First-principles data

Task: estimate the MACE-MPA-0+D3(BJ) (machine-learned potential) result for NbOI2 (space group C2).
Answer: lowest zone-center optical phonon frequency (negative if imaginary) 47.22 cm^-1

Q: What does GGA-PBEsol give for RbCdBr₃ (space group Pm-3m, no. 221)?
A: The lowest zone-center optical phonon frequency (negative if imaginary) is 25.17 cm^-1 and the birefringence (ne − no) is 0.000.

Task: estimate the MACE-MPA-0 (machine-learned potential) result for Pb4Te3Se (space group Pm-3m).
Answer: lowest zone-center optical phonon frequency (negative if imaginary) -59.15 cm^-1

Task: estimate the MACE-MPA-0 (machine-learned potential) result for HfTi3Al2C2 (space group P3m1).
Answer: lowest zone-center optical phonon frequency (negative if imaginary) 72.20 cm^-1

Q: What does MACE-MPA-0 (machine-learned potential) give for Zr₂InSi (space group P6₃/mmc, no. 194)?
A: The lowest zone-center optical phonon frequency (negative if imaginary) is 61.73 cm^-1.

Q: What does GGA-PBEsol give for ordered ZnSe₀.₅Te₀.₅ (space group R3m, no. 160)?
A: The lowest zone-center optical phonon frequency (negative if imaginary) is 45.28 cm^-1.

Task: estimate the vdW-DF-C09 result for TiSe (space group P63/mmc).
Answer: lowest zone-center optical phonon frequency (negative if imaginary) 175.1 cm^-1

Task: estimate the SevenNet-0 (machine-learned potential) result for LaBO3 (space group Pnma) (at 1.5 GPa).
Answer: lowest zone-center optical phonon frequency (negative if imaginary) 86.69 cm^-1